## LiBiO2 (P-3m1)
r2SCAN+rVV10 results
calculated band gap: 1.54 eV

## rhombohedral RhAg3Cl6 (R3, rhombohedral)
HSE06 results
calculated band gap: 2.85 eV

## tetragonal NbMgF6 (P4/m, tetragonal)
r²SCAN results
calculated band gap: 0.00 eV

## trigonal WTl2O4 (P-3m1, trigonal)
HSE06 results
calculated band gap: 4.02 eV

## tetragonal RbBF4 (P4_2/nmc, tetragonal)
r²SCAN results
calculated band gap: 8.71 eV

## tetragonal MgRb2Cl4 (I4/mmm, tetragonal)
DD-RSH-CAM with spin-orbit coupling results
calculated band gap: 8.60 eV

## Sr(OH)2 (Pnma)
HSE06 results
calculated band gap: 6.01 eV

## orthorhombic ScYO2Te (Cmcm, orthorhombic)
DD-r2SCANH with spin-orbit coupling results
calculated band gap: 1.62 eV

## rhombohedral Si5O25As6 (R-3, rhombohedral)
DD-r2SCANH with spin-orbit coupling results
calculated band gap: 8.26 eV

## Rb4TiO4 (P-1), start: r²SCAN
GW (G0W0@r2SCAN) results
calculated band gap: 5.05 eV

## chalcopyrite SnMgAs2
r2SCAN+rVV10 results
calculated band gap: 1.01 eV

## trigonal SnTl2F6 (P-3m1, trigonal)
r2SCAN+rVV10 results
calculated band gap: 4.62 eV

## rhombohedral Ca2P2Se6 (R-3, rhombohedral)
HSE06 results
calculated band gap: 3.25 eV

## Sc2O2Se (P-3m1)
HSE06 results
calculated band gap: 2.10 eV

## tetragonal CeSiO4 (I4_1/amd, tetragonal)
HSE06 results
calculated band gap: 3.19 eV

## rhombohedral LaNa3H2O2 (R-3m, rhombohedral)
HSE06 results
calculated band gap: 5.01 eV

## rhombohedral InNaBr2 (R-3m, rhombohedral)
HSE06 results
calculated band gap: 2.87 eV

## trigonal Ta2CSe2 (P-3m1, trigonal)
r2SCAN+rVV10 results
calculated band gap: 0.00 eV

## trigonal InTcO7Te (P-3, trigonal)
HSE06+D3 results
calculated band gap: 3.35 eV

## orthorhombic GaBiS3 (Ama2, orthorhombic)
optB86b-vdW results
calculated band gap: 1.61 eV

## monoclinic Cu2GeI4 (C2/m, monoclinic)
DD-r2SCANH with spin-orbit coupling results
calculated band gap: 3.06 eV

## spinel Sc2CdS4
r²SCAN results
calculated band gap: 1.36 eV
experiment: band gap = 2.3 eV (spinel)

## tetragonal Be3Te2I2 (P-4m2, tetragonal)
HSE06 results
calculated band gap: 2.94 eV

## YSb2O4Cl (P4/mmm)
an optimally tuned hybrid with spin-orbit coupling results
calculated band gap: 2.04 eV

## Mo2N3 (P-3m1)
r2SCAN+rVV10 results
calculated band gap: 0.00 eV

## Cs2PdF4 (I4/mmm)
HSE06 results
calculated band gap: 4.57 eV

## CaCd2TeO6 (Pc)
HSE06 results
calculated band gap: 3.00 eV

## monoclinic TiBeNd2O6 (C2/m, monoclinic)
r²SCAN results
remark: 4f levels left out
calculated band gap: 3.54 eV

## tetragonal Ga5CoDy (P4/mmm, tetragonal)
r²SCAN results
remark: 4f levels left out
calculated band gap: 0.00 eV

## trigonal LuNa3I6 (P-31c, trigonal)
r2SCAN+rVV10 results
calculated band gap: 4.08 eV

## CaAl6 (P42/mnm)
GGA-PBEsol results
calculated band gap: 0.00 eV

## Zn2P2SeS5 (C2/m)
HSE06+D3 results
calculated band gap: 3.07 eV